{"compound": "Ca4Rh3H12", "space_group": "Im-3m", "system": "O substituting for H (1-fold site), 1 in 24", "method": "SevenNet-0 (machine-learned potential)", "substitution energy [eV]": -2.09}
{"compound": "BiNa2SbO4", "space_group": "C2", "system": "N(O) (3-fold site), 1 in every 16 substituted", "method": "SevenNet-0 (machine-learned potential)", "substitution energy [eV]": 3.86}
{"compound": "Sr2SbSnAs", "space_group": "P-1", "system": "Se(As), 1 in every 6 substituted", "method": "r²SCAN", "substitution energy [eV]": -0.90}
{"compound": "stannite-type SnHgCu2Te4", "system": "Zn(Cu), 1 in every 8 substituted", "method": "r²SCAN", "substitution energy [eV]": -0.24}
{"compound": "Ta3Si5C8", "space_group": "Pm", "system": "In(Si) (site 3 of 5), 1 in every 10 substituted", "method": "HSE", "substitution energy [eV]": 1.35}
{"compound": "Nb3HfCN2", "space_group": "C2", "system": "B(C), 1 in every 5 substituted", "method": "r²SCAN", "substitution energy [eV]": 0.62}
{"compound": "Sn2Ru", "space_group": "I4/mcm", "system": "In(Ru), 1 in every 8 substituted", "method": "LAK", "remark": "doubtful: it includes the strain energy of another functional's geometry", "substitution energy [eV]": 0.49}
{"compound": "SnCdPb3Te5", "space_group": "Cm", "system": "Ag(Pb) (site 2 of 3), 1 in every 9 substituted", "method": "GGA-PBEsol", "substitution energy [eV]": 1.11}
{"compound": "ScBaSi", "space_group": "P4/nmm", "system": "Al(Si), 1 in every 8 substituted", "method": "r²SCAN", "substitution energy [eV]": 1.06}
{"compound": "MoTa2Ti", "space_group": "Immm", "system": "Sn(Ta), 1 in every 18 substituted", "method": "r2SCAN+rVV10", "remark": "doubtful: it includes the strain energy of another functional's geometry", "substitution energy [eV]": -0.26}
{"compound": "ordered Si0.5Ge0.375Sn0.125", "space_group": "C2", "system": "Pb(Sn), 1 in every 6 substituted", "method": "r2SCAN+SOC", "substitution energy [eV]": 0.69}
{"compound": "Al4Ga4N7P", "space_group": "Pm", "system": "Si(Al) (site 1 of 4), 1 in every 8 substituted", "method": "HSE", "remark": "doubtful: it includes the strain energy of another functional's geometry", "substitution energy [eV]": 2.19}
{"compound": "K2LiNiF6", "space_group": "Fm-3m", "system": "Rb substituting for K, 1 in 6", "method": "HSE", "remark": "doubtful: the cells may differ in a second way, such as a distortion that only some of them made, so their differences needn't come from the stated change", "substitution energy [eV]": 0.36}
{"compound": "1T-titanium disulphide", "system": "Ca(Ti), 1 in every 9 substituted", "method": "PET-OMat-S (machine-learned potential)", "remark": "doubtful: it includes the strain energy of another functional's geometry", "substitution energy [eV]": 1.94}
{"compound": "ferrous dititanate", "space_group": "P-1", "system": "F(O) (next to 2 Fe and 2 Ti), 1 in every 20 substituted", "method": "r2SCAN+rVV10", "substitution energy [eV]": -0.04}
{"compound": "MoCr4Pt", "space_group": "F-43m", "system": "Mn substituting for Cr, 1 in 16", "method": "GGA-PBEsol", "substitution energy [eV]": -0.27}
{"compound": "argutite (germanium(IV) oxide)", "system": "Pb(Ge), 1 in every 8 substituted", "method": "AM05", "remark": "doubtful: it includes the strain energy of another functional's geometry", "substitution energy [eV]": 3.55}
{"compound": "MAX-phase GaTa2C", "system": "Li(Ga), 1 in every 8 substituted", "method": "r2SCAN+rVV10", "substitution energy [eV]": 1.29}
{"compound": "AlZn2Au4Mg", "space_group": "R-3m", "system": "Ge(Al), 1 in every 4 substituted", "method": "HSE", "remark": "doubtful: it includes the strain energy of another functional's geometry", "substitution energy [eV]": 1.44}
{"compound": "Sn3Si5C3Ge5", "space_group": "Pm", "system": "Bi(Ge) (site 1 of 5), 1 in every 10 substituted", "method": "r2SCAN+SOC", "remark": "doubtful: it includes the strain energy of another functional's geometry", "substitution energy [eV]": 2.15}
{"compound": "copper aluminium ditelluride", "space_group": "I-42d", "system": "Mn(Cu), 1 in every 8 substituted", "method": "r2SCAN+rVV10", "remark": "doubtful: it includes the strain energy of another functional's geometry", "substitution energy [eV]": 0.69}
{"compound": "A15 trichromium silicide", "system": "Na(Si), 1 in every 8 substituted", "method": "SCAN", "remark": "doubtful: it includes the strain energy of another functional's geometry", "substitution energy [eV]": 6.62}
{"compound": "YAuBi2", "space_group": "P4/mmm", "system": "Sn substituting for Bi, 1 in 16", "method": "HSE", "substitution energy [eV]": -0.03}
{"compound": "Rh6MgSi4", "space_group": "P-6m2", "system": "As(Si) (9-fold site), 1 in every 12 substituted", "method": "r2SCAN-L", "remark": "doubtful: it includes the strain energy of another functional's geometry", "substitution energy [eV]": 0.92}
{"compound": "Al2Ga3CuO8", "space_group": "Imm2", "system": "N(O) (next to 2 Al and 2 Ga), 1 in every 16 substituted", "method": "GGA-PBEsol", "substitution energy [eV]": 2.74}
{"compound": "NbTaSi", "space_group": "Fmmm", "system": "Zr(Ta), 1 in every 12 substituted", "method": "GGA-PBEsol", "substitution energy [eV]": -0.20}
{"compound": "Ni2ZrSi2", "space_group": "I4/mmm", "system": "Ag(Ni), 1 in every 10 substituted", "method": "mBEEF", "remark": "doubtful: it includes the strain energy of another functional's geometry", "substitution energy [eV]": 1.99}
{"compound": "discandium trisulfide", "space_group": "Fddd", "system": "In(Sc) (site 2 of 2), 1 in every 16 substituted", "method": "GGA-PBEsol", "substitution energy [eV]": 3.98}
{"compound": "tetragonal tungstia", "space_group": "P4/ncc", "system": "Au(W), 1 in every 8 substituted", "method": "HSE", "remark": "doubtful: the run may have ended in a false, metastable or unconverged electronic or spin state", "substitution energy [eV]": 13.93}
{"compound": "D03 AlCu3", "system": "Pd(Al), 1 in every 8 substituted", "method": "MS-PBEl", "remark": "doubtful: it includes the strain energy of another functional's geometry", "substitution energy [eV]": 0.61}
{"compound": "Al8P2As3Sb3", "space_group": "Cm", "system": "Te(Sb) (site 1 of 3), 1 in every 12 substituted", "method": "r2SCAN+D3(BJ)+SOC", "remark": "doubtful: it includes the strain energy of another functional's geometry", "substitution energy [eV]": 0.31}
{"compound": "gallium monophosphide", "system": "Cl(P), 1 in every 16 substituted", "method": "SevenNet-0 (machine-learned potential)", "substitution energy [eV]": -0.03}